First-principles data

[r²SCAN+rVV10] triclinic PbSnCd2As2Sb2 (P1, #1) (remark: doubtful: it includes the strain energy of another functional's geometry): alloy formation enthalpy from the Cc parent compounds CdSnAsSb and CdPbAsSb = -0.121 meV per atom